First-principles data

## tungsten sulfoselenide, 2D slab
DFT (PBEsol) results
remark: doubtful
IP: 5.30 eV

## W$_{3}$Mo$_{4}$ intermetallic (Fmmm), -0.8% biaxial strain in the (001) plane
CHGNet 0.3.0 (machine-learned potential) results
average volume per atom: 16.0 A^3/atom